amorphous In-Ga oxide (In:Ga = 1:5), O atom (bonded to 3 Ga at 1.84 to 1.98 Å) (the 4th highest in coupling of 4 such), defect-free, quenched sample 1; r²SCAN (remark: such values missed their lab check; a learned potential made the glass); ¹⁷O quadrupolar coupling constant C_Q 5.36 MHz; asymmetry parameter of the nuclear quadrupole interaction 0.46
InGaZnO$_4$ (amorphous, quench rate = 3 K/ps), O atom (bonded to 2 In and 2 Zn; 3.13 Å from the defect) at an O vacancy holding one H (charge -1; as H on metal; the missing O was bonded to 2 In, 1 Ga and 1 Zn; nearest metals Zn at 1.7 Å, Ga at 1.7 Å, In at 2.0 Å, In at 2.3 Å and Zn at 3.2 Å); r²SCAN (remark: such values missed their lab check; a learned potential made the glass; it may ionize in a larger cell; metals trap two of the electrons, and in HSE06 such forms are almost never as stable as charge +1); ¹⁷O quadrupolar coupling constant C_Q -2.52 MHz; asymmetry parameter of the nuclear quadrupole interaction 0.59
amorphous In-Ga-Zn oxide (In:Ga:Zn = 2:2:1), O atom (bonded to 3 In and 1 Ga; 2.76 Å from the defect) at interstitial H (charge +1; as a hydroxyl; nearest metals Ga at 2.4 Å, Ga at 2.4 Å, In at 2.9 Å, In at 3.1 Å and Ga at 3.1 Å); r²SCAN (remark: such values missed their lab check; a learned potential made the glass); ¹⁷O quadrupolar coupling constant C_Q 2.77 MHz; asymmetry parameter of the nuclear quadrupole interaction 0.61
In$_2$O$_3$ in the amorphous phase, O atom (bonded to 4 In; 3.05 Å from the defect) at an O vacancy holding two H (charge +2; as one H on metal and a hydroxyl; the missing O was bonded to 4 In; nearest metals In at 2.0 Å, In at 2.1 Å, In at 2.7 Å, In at 2.8 Å and In at 3.8 Å); HSE06 on r²SCAN geometries (remark: such values missed their lab check; a learned potential made the glass; the sign means little, as η is near 1); ¹⁷O quadrupolar coupling constant C_Q -2.38 MHz